DFT results

At the PET-MAD-S 1.6 (machine-learned potential) level, LaYBi [P4/nmm] shows a formation energy of -0.9 eV per atom. At the DFT (PBEsol) level, ZrMnZn$_{2}$Cu$_{2}$ [Imm2] shows a formation energy of -0.1 eV per atom.